Simulation summary

Task: estimate the r²SCAN result for Ti5Ga [P-62m].
Answer: ρ × λ (worst axis) 19.0 ×10⁻¹⁶ Ω m²

Task: estimate the r2SCAN+rVV10 result for MgSnSb [P21/m].
Answer: main component Vzz of the EFG tensor at Mg 1.47 ×10²¹ V/m², η of the EFG at Mg 0.25, absolute value of the nuclear quadrupole coupling constant of magnesium 7.09 MHz, max. NQR freq. (Mg) 2.10 MHz, main component Vzz of the EFG tensor at Sn -2.05 ×10²¹ V/m² and η of the EFG at Sn 0.52